Computed values

r2SCAN+rVV10 predicts that PbS (100) [Fm$\bar{3}$m] on a Cu$_2$CdSiSe$_4$ (010) [Pmn2$_1$] substrate has a separation work of 0.33 J m-2, a shortest interfacial contact distance of 3.19 Å and an interfacial dipole energy of 0.12 eV.

HSE06 with spin–orbit coupling predicts that Zn0.9375Mg0.0625O/Zn0.75Mg0.25O, (0001) orientation, at the in-plane lattice constant of Zn0.9375Mg0.0625O has a conduction band lineup (Zn0.75Mg0.25O measured from Zn0.9375Mg0.0625O) of 0.263 eV, a computed E$_g$(Zn0.9375Mg0.0625O) of 2.606 eV and a computed E$_g$(Zn0.75Mg0.25O) of 3.037 eV.

r2SCAN+rVV10 predicts that AlP (110) [F$\bar{4}$3m] on a MgAl$_2$O$_4$ (110) [Fd$\bar{3}$m] substrate has a separation work of 1.64 J m-2, a shortest interfacial contact distance of 1.80 Å and an interfacial dipole energy of 1.63 eV.

r2SCAN+rVV10 with HSE06 band edges predicts that HfNBr/PtSe$_2$ bilayer (remark: this method failed a lab check: barrier for holes) has a valence band lineup (PtSe$_2$ measured from HfNBr) of 1.163 eV.

r2SCAN with HSE06 band edges predicts that H-terminated diamond (110) contacted by Be$_5$Au (remark: this method failed its lab check) has a φ$_{Bn}$ of 4.98 eV and a φ$_{Bp}$ of 0.32 eV.

r2SCAN+rVV10 with HSE06 band edges gives Pt (111)/Si-ended X1 oxyorthosilicate-type La$_2$SiO$_5$ (010) a φ$_{Bn}$ of 3.19 eV.

r²SCAN gives Hf2Ga on AlN(000-1) an interfacial energy of 1.53 J m-2.

r2SCAN+rVV10 gives Ir(111) on SnO2(101) (rutile structure) (remark: this method failed a lab check: a work of adhesion's change between two substrates) an ideal work of separation (W$_{sep}$) of 2.09 J m-2, a W$_{adh}$ (upper limit 2 × metal surface energy) of 2.09 J m-2 and a Young contact angle θ$_Y$ of 106 degrees.

r2SCAN+rVV10 gives Pm-3m RuAl(100) on R-3 Y6WO12(11-20) a shortest interfacial contact distance of 2.00 Å and an interfacial dipole energy of 2.93 eV.

r2SCAN+rVV10 predicts that Cu(111) on Ca-ended CaZrO3(010) (orthorhombic perovskite structure) (remark: this method failed a lab check: a work of adhesion's change between two substrates) has an ideal work of separation (W$_{sep}$) of 0.96 J m-2, a W$_{adh}$ (upper limit 2 × metal surface energy) of 0.96 J m-2 and a Young contact angle θ$_Y$ of 119 degrees.

r2SCAN with hybrid band edges gives amorphous Si$_{0.7}$Al$_{0.3}$N$_{1.23}$ on GaN (remark: a learned potential made the glass) a valence band offset (VBO, hole barrier) of -0.03 eV.

r2SCAN+rVV10 gives Fe (110)/zircon-type ZrSiO$_4$ (101) an interfacial spacing d of 2.06 Å.

r2SCAN+rVV10 with HSE06 band edges gives NiSi$_2$ (111)/single-layer MoSSe (S side down) (remark: this method failed a lab check: a barrier's change between two contacts, against spectra) a φ$_{Bn}$ of 0.326 eV and a φ$_{Bp}$ of 1.621 eV.

r2SCAN+rVV10 predicts that monolayer SnS on Pd(111) has an unrelaxed interfacial cleavage energy of 1.963 J m-2, a height of the monolayer above the substrate surface of 2.163 Å, a contact work function of 5.350 eV and a VL shift on addition of the two-dimensional layer of -1.226 eV.

r2SCAN+rVV10 with HSE06 band edges gives an Ag$_2$ZnSiS$_4$ (010) [Pc]/Cu$_2$CdGeS$_4$ (010) [Pmn2$_1$] heterostructure a valence band lineup (Ag$_2$ZnSiS$_4$ measured from Cu$_2$CdGeS$_4$) of -0.44 eV and a conduction band lineup (Ag$_2$ZnSiS$_4$ measured from Cu$_2$CdGeS$_4$) of 0.84 eV.

r2SCAN+rVV10 gives Fm-3m SrF2(110) on Im-3m Nb(110) (remark: this method missed its lab check) a static dielectric constant κ of the film's parent bulk crystal perpendicular to the interface of 6.49 and an electronic contribution to the film material's bulk dielectric constant along the normal of 2.18.

r2SCAN with dielectric-dependent hybrid r2SCAN band edges gives amorphous ZrO$_2$ on GaN (0001) (remark: a learned potential made the glass; this method failed its lab check) a valence band offset (VBO, hole barrier) of 1.08 eV and an IPE barrier Φ$_e$ of 4.79 eV. Experimentally, the interface of GaN with ZrO2 has a valence band offset of 1 eV (GaN's edge is the higher, film, ZrO2 by atomic layer deposition, XPS).

r2SCAN with HSE06 band edges predicts that Ge (100) contacted by Re$_2$P (remark: this method failed its lab check) has a φ$_{Bn}$ of 0.61 eV and a φ$_{Bp}$ of 0.05 eV.

r²SCAN predicts that diamond (100) contacted by Gd$_3$Si$_5$ has an interfacial energy of 3.81 J m-2.

r2SCAN+rVV10 predicts that SiO$_2$ (001) [I$\bar{4}$2d] on a Cu (100) [Fm$\bar{3}$m] substrate (remark: this method missed its lab check) has a static relative permittivity of the film normal to the interface of 4.04.

r2SCAN with HSE06 band edges gives Si (110) contacted by CoSi$_2$, with interfacial Li (remark: this method failed its lab check) a φ$_{Bn}$ of 0.43 eV and a φ$_{Bp}$ of 0.69 eV.

r2SCAN+rVV10 predicts that Pd$_2$SbTe$_2$ in bilayer form (remark: this method failed a lab check: work of separation) has an interfacial work of separation of 0.594 J m-2.

r2SCAN+rVV10 with HSE06 band edges gives Pt$_3$Sn (111)/Sr-ended orthorhombic perovskite-type SrHfO$_3$ (010) a φ$_{Bn}$ of 2.84 eV.

r²SCAN predicts that a Nb$_3$W/amorphous HfO$_2$ gate stack (remark: a learned potential made the glass; this method failed a lab check: effective work function on HfO₂) has an eWF of 3.781 eV.